Calculated properties

In<sub>4</sub>AuNi<sub>6</sub>Pd in Pmm2, orthorhombic, biaxially strained by -0.8% in the (001) plane by SevenNet-0 (machine-learned potential) => elastic strain energy 0.882 meV/atom, average in-plane stress (tensile positive) -1.065 GPa
ScSb<sub>3</sub>Te<sub>6</sub>, atomically thin sheet by GGA-PBEsol (remark: doubtful: it includes the strain energy of another functional's geometry) => formation energy -0.34 eV atom⁻¹
Sn5MgO6 in P4mm, -0.8% biaxial strain in the (001) plane by PBE+D3(BJ) => calculated smallest direct gap 1.531 eV
As<sub>3</sub>Sb in Pm, monoclinic, ε_[001] = -1.6%, uniaxial by GGA-PBEsol => volume per atom 23.0 A^3/atom
MoV<sub>4</sub>As<sub>3</sub> in I4/mcm, tetragonal by GGA-PBE => magnetic moment 0.00 μ_B/atom
CuPt-ordered GaInSb<sub>2</sub> in R3m, rhombohedral by CHGNet 0.3.0 (machine-learned potential) => lowest Γ-point phonon frequency excluding acoustic modes (imaginary reported as negative) 25.36 cm⁻¹
SnPb<sub>3</sub> in C2/m, monoclinic by GGA-PBE (remark: doubtful) => average band velocity magnitude at E<sub>F</sub> 11.50 10⁵ m/s
ScF<sub>3</sub> (scandium(III) fluoride) in Pm-3m, cubic by GW (G0W0 from PBEsol) => calculated smallest direct gap 11.30 eV
LiInSe<sub>2</sub> (lithium selenoindate) in P3m1, trigonal by GGA-PBEsol => volume per atom 25.7 A^3/atom
HfZrO<sub>4</sub> (hafnium zirconate) in P2<sub>1</sub>/m, monoclinic, biaxially strained by +2.4% in the (010) plane by GGA-PBE => elastic strain energy 8.901 meV/atom, average in-plane stress (tensile positive) 4.973 GPa
PtS<sub>2</sub> (platinum disulphide) in P-3m1, trigonal, ε_[1-100] = +0.8%, uniaxial by LDA => elastic strain energy 0.573 meV/atom, stress along the uniaxial loading direction (positive for tension) 1.440 GPa
Bi<sub>2</sub>Rb<sub>3</sub>K<sub>3</sub> in P-6m2, hexagonal by r²SCAN => calculated energy band gap 0.26 eV
CuLiF<sub>2</sub> in P4/mmm, tetragonal by GGA-PBE => average band velocity magnitude at E<sub>F</sub> 2.039 10⁵ m/s
PbMgSeTe in P3m1, at 4.5 GPa by LDA => directionally averaged hole effective mass (harmonic mean) 0.332 m_e
Mn<sub>3</sub>CrO<sub>8</sub> in C2/m, monoclinic, ε_[001] = -0.8%, uniaxial by GGA-PBE => magnetic moment 0.09 μ_B/atom
MgGeNP in P3m1, trigonal, ε_[11-20] = +2%, uniaxial by GGA-PBEsol (remark: without LO-TO splitting) => ω<sub>max</sub>(Γ) 701 cm⁻¹
V<sub>2</sub>Ag<sub>3</sub>SbO<sub>6</sub> in C2/m, monoclinic by PBE+U => volume per atom 14.8 A^3/atom
PbHfSr<sub>2</sub>O<sub>6</sub> in Pmm2, orthorhombic by GGA-PBEsol => directionally averaged hole effective mass (harmonic mean) 1.378 m_e
B<sub>2</sub>Al<sub>3</sub>P<sub>4</sub>As in R3m, rhombohedral by B3LYP => calculated energy band gap 1.82 eV
L12 Au<sub>3</sub>Ag, biaxially strained by +1.5% in the (001) plane by GGA-PBEsol => volume per atom 17.0 A^3/atom
TaNaS<sub>3</sub> in Cc, monoclinic, at a pressure of 2 GPa by optB88-vdW (remark: doubtful: it includes the strain energy of another functional's geometry) => enthalpy difference with respect to the R3m structure -131.9 meV/atom
GeSiO<sub>4</sub> in P321, trigonal, at a pressure of 6 GPa by GGA-PBEsol => directionally averaged hole effective mass (harmonic mean) 1.893 m_e
wurtzite mercury(II) sulfide in P6<sub>3</sub>mc, hexagonal, in the CdS lattice by PBE0 => calculated smallest direct gap 1.141 eV [observed: unstrained HgS (P3121): band gap = 2.0 eV (red form)]
CuTi in P-6m2, hexagonal, biaxially strained by -2.4% in the (0001) plane by GGA-PBEsol => unit-cell parameter a 2.591 angstrom, unit-cell edge length c 4.592 angstrom, density 6.928 g/cm^3, average nearest-neighbour interatomic distance 2.591 angstrom, shortest Cu–neighbor distance in the first coordination shell 2.591 angstrom, maximum first-shell bond length around copper 2.740 angstrom [observed: unstrained CuTi (amorphous): density = 6.25 g/cm³]